{"formula": "MnNi7", "sg": "Fm-3m", "case": "Fe substituting for Mn, 1 in 4", "xc": "MACE-MPA-0 (machine-learned potential)", "substitution energy E_sub [eV]": 0.1}
{"formula": "ordered Mg0.25Hg0.25Zn0.5Se", "sg": "I-42m, No. 121", "case": "point defect I_Se, sublattice concentration 1/16", "xc": "DFT (r2SCAN)", "substitution energy E_sub [eV]": 1.4}
{"formula": "WMo2Cr", "sg": "F-43m", "case": "Sb substituting for Cr, 1 in 8", "xc": "DFT (PBEsol)", "remark": "doubtful", "substitution energy E_sub [eV]": 1.2}
{"formula": "Ca3AsClBr2", "sg": "P4/mmm, No. 123", "case": "point defect Sb_As, sublattice concentration 1/4", "xc": "PET-OMat-S+D3(BJ) (machine-learned potential)", "substitution energy E_sub [eV]": 0.8}
{"formula": "ScSe", "sg": "P-6m2", "case": "S substituting for Se, 1 in 18", "xc": "hybrid DFT (HSE06)", "substitution energy E_sub [eV]": -0.3}
{"formula": "Cd2AlBiO6", "sg": "R3, No. 146", "case": "point defect Zn_Cd (site 2 of 2), sublattice concentration 1/8", "xc": "PET-OMat-S (machine-learned potential)", "substitution energy E_sub [eV]": -0.2}
{"formula": "Sc2IrPd3Si4", "sg": "C222, No. 21", "case": "point defect Ag_Pd (4-fold site), sublattice concentration 1/9", "xc": "PET-OMat-S (machine-learned potential)", "substitution energy E_sub [eV]": 1.9}
{"formula": "CaCoGa4", "sg": "P21/m, No. 11", "case": "point defect Ni_Co, sublattice concentration 1/4", "xc": "DFT (r2SCAN)", "substitution energy E_sub [eV]": -0.7}